First-principles data

formula, case, theory, remark, result
aminated (001)-oriented monoclinic HfO2 with surface densities of 3.8 nm⁻² for bridging NH2 and 3.8 nm⁻² for bridging OH, "surface O atom (bonded to 2 Hf, and to Mo of the adsorbate; 0.4 Å below the adsorbate-free surface's top heavy atom) beside the adsorbed product of the step N-H* + MoO2Cl2 → N-MoO2Cl* + HCl, coverage 0.95 per nm²", r²SCAN on r²SCAN+rVV10 geometries, "the surface is metastable, as it has a lower form; the product may have lower forms", "Bader effective charge of oxygen in the ground state -1.24 e; net Bader charge of the core-ionized oxygen atom, core-hole charge included -0.78 e"
short-circuited Al(111)/wurtzite Zn0.67Mg0.33O(0001)/Al(111) capacitor, "8 cation planes thick, ordered alloy with zigzag chains of the rarer cation, fcc Al strained to fit the film, single domain", r²SCAN+rVV10, not checked against measurements, algebraically smaller principal strain of the electrode made commensurate with the film (compression negative) -0.5 %; maximum in-plane principal strain applied to the electrode to match the film (positive for tension) -0.4 %
the reaction Al(CH3)2* → Al(CH3)* + CH3* on Al/Ni-terminated NiAl(110) precovered with 6.4 CH per nm², 0.94 nm² cell, rev-vdW-DF2, this method missed its lab check on clean surfaces' barriers; the layer rearranges into a lower form than its reference; the layer has a lower arrangement that the search missed, "Ea of the reverse step, with the products adsorbed apart as the reference 0.22 eV"
Si(110) with a monolayer of H (one on each outermost Si atom), "etch step (*Si)(*SiH)2SiH + H2(g) → (*SiH)2SiH2 + *SiH (H2 breaking the Si-Si back bond), 1.25 nm² cell", HSE06-D3(BJ)//r²SCAN+rVV10 with a CCSD(T) cluster correction, r2SCAN+rVV10 missed its lab check on barriers, activation barrier relative to the adsorbed reactants 2.98 eV; transition-state energy relative to the separated reactants 2.93 eV; reverse activation barrier 2.52 eV